Crystal	Symmetry	Theory	Result
tetragonal Cd3 Li1 Pt4	I4/mmm, tetragonal	PET-OMAD-S (machine-learned potential)	single-crystal elastic constant C44 67.13 GPa; ν (Hill average) 0.351; speed of sound (longitudinal, polycrystalline) 3.782 km s⁻¹; S-wave velocity of the polycrystalline material 1.810 km s⁻¹; θ_D^el 240.9 K
hexagonal Al2 Cu1 Ir1	P-6m2, hexagonal	MACE-MPA-0 (machine-learned potential)	single-crystal elastic constant C44 71.88 GPa; ν (Hill average) 0.293; speed of sound (longitudinal, polycrystalline) 5.012 km s⁻¹; S-wave velocity of the polycrystalline material 2.714 km s⁻¹; θ_D^el 374.3 K
tetragonal Cu1 Ni1 W2	P4/mmm, tetragonal	PET-OMat-S (machine-learned potential)	single-crystal elastic constant C44 142.1 GPa; ν (Hill average) 0.352
hexagonal Ge1 Ni1 Ta1	P6₃mc, hexagonal	PET-OMat-S (machine-learned potential)	single-crystal elastic constant C44 86.54 GPa; ν (Hill average) 0.294; speed of sound (longitudinal, polycrystalline) 4.950 km s⁻¹; S-wave velocity of the polycrystalline material 2.673 km s⁻¹; θ_D^el 363.4 K
CaNiCu4	P-6m2	SevenNet-0 (machine-learned potential)	single-crystal elastic constant C44 40.91 GPa; ν (Hill average) 0.327; speed of sound (longitudinal, polycrystalline) 4.857 km s⁻¹; S-wave velocity of the polycrystalline material 2.464 km s⁻¹; θ_D^el 335.0 K
tetragonal Hf3 Mo1 Ru2	P4/mmm, tetragonal	PET-OMAD-S (machine-learned potential)	single-crystal elastic constant C44 60.12 GPa; ν (Hill average) 0.318; speed of sound (longitudinal, polycrystalline) 4.496 km s⁻¹; S-wave velocity of the polycrystalline material 2.321 km s⁻¹; θ_D^el 301.4 K
tetragonal Al3 As1 P2	P-4m2, tetragonal	GFN1-xTB (tight binding)	single-crystal elastic constant C44 44.57 GPa; ν (Hill average) 0.288; estimated Vickers hardness (empirical correlation) 5.177 GPa; speed of sound (longitudinal, polycrystalline) 6.402 km s⁻¹; S-wave velocity of the polycrystalline material 3.495 km s⁻¹; θ_D^el 417.5 K
rhombohedral Al6 As5 Bi2 Ga1	R3m, rhombohedral	PET-MAD-S 1.6 (machine-learned potential)	single-crystal elastic constant C44 31.42 GPa; ν (Hill average) 0.259; speed of sound (longitudinal, polycrystalline) 4.659 km s⁻¹; S-wave velocity of the polycrystalline material 2.657 km s⁻¹; θ_D^el 299.2 K
tetragonal Br4 Cu1 In1	I-4, tetragonal	PET-OMAD-S+D3(BJ) (machine-learned potential)	single-crystal elastic constant C44 13.26 GPa; ν (Hill average) 0.289; speed of sound (longitudinal, polycrystalline) 2.419 km s⁻¹; S-wave velocity of the polycrystalline material 1.318 km s⁻¹; θ_D^el 145.2 K
Au2NiGa	P4/mmm	PET-OMat-S (machine-learned potential)	single-crystal elastic constant C44 45.64 GPa; ν (Hill average) 0.399; speed of sound (longitudinal, polycrystalline) 3.546 km s⁻¹; S-wave velocity of the polycrystalline material 1.454 km s⁻¹; θ_D^el 196.8 K
tetragonal Pt4 Sb4 Zr3	I-42m, tetragonal	PET-OMAD-S (machine-learned potential)	single-crystal elastic constant C44 49.86 GPa; ν (Hill average) 0.326; speed of sound (longitudinal, polycrystalline) 4.098 km s⁻¹; S-wave velocity of the polycrystalline material 2.084 km s⁻¹; θ_D^el 245.3 K
tetragonal Al1 Ga1 Y2	P4/mmm, tetragonal	PET-OMAD-S (machine-learned potential)	single-crystal elastic constant C44 58.19 GPa; ν (Hill average) 0.270; speed of sound (longitudinal, polycrystalline) 4.625 km s⁻¹; S-wave velocity of the polycrystalline material 2.596 km s⁻¹; θ_D^el 305.7 K
tetragonal Se2 Te1 Zn3	I-4m2, tetragonal	PET-OMat-S+D3(BJ) (machine-learned potential)	single-crystal elastic constant C44 33.43 GPa; ν (Hill average) 0.314; speed of sound (longitudinal, polycrystalline) 4.054 km s⁻¹; S-wave velocity of the polycrystalline material 2.112 km s⁻¹; θ_D^el 242.3 K
MgAu6In	P-6m2	PET-OMAD-S (machine-learned potential)	single-crystal elastic constant C44 30.70 GPa; ν (Hill average) 0.406; speed of sound (longitudinal, polycrystalline) 3.238 km s⁻¹; S-wave velocity of the polycrystalline material 1.285 km s⁻¹; θ_D^el 167.5 K
hexagonal Co2 Cu3 Pt1	P-6m2, hexagonal	MACE-MPA-0 (machine-learned potential)	single-crystal elastic constant C44 41.36 GPa; ν (Hill average) 0.342; speed of sound (longitudinal, polycrystalline) 4.639 km s⁻¹; S-wave velocity of the polycrystalline material 2.273 km s⁻¹; θ_D^el 327.5 K
tetragonal Mo5 Ta1 V2	I4/mmm, tetragonal	PET-OMat-S (machine-learned potential)	single-crystal elastic constant C44 59.52 GPa; ν (Hill average) 0.351; speed of sound (longitudinal, polycrystalline) 5.650 km s⁻¹; S-wave velocity of the polycrystalline material 2.707 km s⁻¹; θ_D^el 363.8 K